Computed values

crystal	space group	case	theory	remark	result
TiB2	P6/mmm	Mo migration by the vacancy mechanism, on Ti's site, paired with a vacancy of Ti	PBEsol on r2SCAN geometries	not checked against measurements; activation energies built on it missed their lab check	activation energy for migration within the (001) plane 7.54 eV; upper bound on the barrier to 3D long-range migration, E_m 9.86 eV; highest transition-state energy among the impurity hops, referenced to the ground-state impurity–vacancy complex 7.54 eV
amorphous Ta2O5 with 4.7 OH/nm²	-	reaction [C4H9S]* + Ru(EtCp)2 → EtCp* + [C4H9S]Ru(EtCp) (Ru(EtCp)2 = bis(ethylcyclopentadienyl)ruthenium) at a full inhibitor layer of butanethiol (bound by BuSH + OH* → C4H9S* + H2O; 3.1 per nm²), 1.27 nm² cell, gas at 10 Pa	transition-state theory on ωB97M-V//r2SCAN+rVV10	not checked against measurements; from a constrained structure, not a true saddle; one patch of a glass that a learned potential made; the separated products may be too high; the slab has a lower form; with estimated vibrations	log₁₀ of the net reaction rate per surface site (s⁻¹) at 150 °C, side reactions ignored -29.2; log₁₀ of the net reaction rate per surface site (s⁻¹) at 250 °C, side reactions ignored -24.1; log₁₀ of the net reaction rate per surface site (s⁻¹) at 350 °C, side reactions ignored -20.6
gas-phase reaction SeHEt → SeH + Et	-	-	a collision-limit estimate on ωB97M-V//PBE0-D3(BJ)	not checked against measurements	common logarithm of an upper bound on the high-pressure-limit rate constant in s⁻¹ at 200 °C -10.2; common logarithm of an upper bound on the high-pressure-limit rate constant in s⁻¹ at 300 °C -5.3; common logarithm of an upper bound on the high-pressure-limit rate constant in s⁻¹ at 400 °C -1.9
CH3CH2CHCH2/Ir(211) adsorption system	-	-	rev-vdW-DF2	-	nearest surface Ir distance from adsorbate C 2.12 angstrom; d_max(C-C) within the adsorbate 1.52 angstrom
α-quartz SiO2	P3221	Zn replacing Si, net spin 1 μB at charge +1 and 0 μB at charge 0, in a metastable form at charge +1	DFT-r2SCAN	it has rearranged away from the named sites; the same atoms are lower as another defect; the spin is unsure; one vibration describes it poorly; from an extrapolated curve; such barriers missed their lab check, and real ones can be far lower	classical hole capture barrier at charge 0 from the configuration coordinate diagram 0.13 eV; Marcus barrier for hole capture in charge state 0 0.12 eV
Mn on W's site beside a vacancy of Se in free-standing monolayer 2H-WSe2	-	-	rev-vdW-DF2	its spin or shape changed in this method; not checked against measurements	pairing energy for neutral defects (isolated defects minus complex) 0.71 eV
reaction Ru(C6H6)(tmm)(g) + 4 CH3CH2OH(g) → Ru(s) + 4 CH3CHO(g) + 5 C2H4(g)	-	tmm: trimethylenemethane	RPBE//rev-vdW-DF2	this method missed its lab check, putting depositions too far uphill	electronic reaction energy ΔE_r 1.83 eV; Gibbs reaction energy at 200 °C, all gases at 1 bar each -2.14 eV; Gibbs reaction energy at 300 °C, all gases at 1 bar each -2.84 eV; Gibbs reaction energy at 400 °C, all gases at 1 bar each -3.54 eV
gaseous SiMe2(NHtBu)	-	name: (tert-butylamido)dimethylsilicon	ωB97X-D3(BJ)	-	zero-point energy 5.814 eV
the gas-phase dissociative electron attachment e⁻ + ScOCl → ScCl⁻ + O	-	-	ωB97M-V//ωB97X-D3(BJ)	not checked against measurements	0 K thermochemical threshold energy 5.80 eV
oxygen interstitial in melt-quenched amorphous InGaZnO4 (270 K/ps)	-	at a site where it rests at charge 0 as a peroxide ion, with O bonded to Ga at 2.10 Å, In at 2.19 Å, Ga at 2.28 Å, and O bonded to In at 2.22 Å, In at 2.24 Å, Fermi level at the conduction band minimum, against ½O2	HSE06 (relaxed in HSE06)	a learned potential made the glass; not checked against measurements, and a related check on crystals missed; one site in one model; includes a lasting rearrangement of the glass	defect formation energy E^f[X^q] for q = -1 -0.02 eV; defect formation energy E^f[X^q] for q = -2 -1.37 eV
H-covered Si(001)-2×1	-	band of the Ge-H stretch of GeH bonded to Ge and two Si (2 modes per cell) at the reacting site before the step BH3(g) + H* → BH2* + H2(g) (at a surface Ge atom next to Ge), 2.4 nm² cell	DFT-PBEsol	not checked against measurements	absolute IR intensity A per cell (E-field perpendicular to the surface) 43 km/mol
gaseous Ir(NMe2)2	-	name: bis(dimethylamido)iridium	B2GP-PLYP-D3(BJ)//ωB97X-D3(BJ)	not checked against measurements	vertical IP 7.63 eV; vertical electron affinity 1.04 eV; adiabatic electron affinity (AEA) 1.12 eV; anion VDE 1.09 eV